Calculated properties

When Re2Ni2Os [Ama2] is calculated with r2SCAN, the ρ is 17.58 g/cm^3, the signed distance to the hull of all other phases (positive above) is 51 meV/atom, the cohesive energy Ec is 6.53 eV/atom and the electronic density of states at the Fermi level N(EF) is 0.74 per eV per atom.
We ran r2SCAN on Mn2N6Th3 [I4/mmm] and found that its net magnetization is 0.00 Bohr magnetons per atom.
We ran PBEsol on CsNi2F6 [Fd-3m] and found that its bandwidth W of the frontier d manifold is 2.70 eV, its magnitude of the largest tight-binding hopping matrix element of the frontier d bands is 0.355 eV and its spread of the on-site energies of the frontier d orbitals is 1.25 eV.
When CoCl [Fm-3m] is calculated with r²SCAN+rVV10, the enthalpy of formation is -0.32 eV/atom.